Computed values

aqueous [Hg(C2H8N2)2]²⁺, roughly tetrahedral, singlet, ligand bound by 4 amine N; ligand, in any protonation state: ethylenediamine
functional: B3LYP-D4/C-PCM with 12 explicit outer waters
mean Hg–N_amine distance: 2.323 Å
number of H-bonds donated to outer-shell waters: 6
number of hydrogen bonds donated to the solute by outer-shell water molecules: 0.00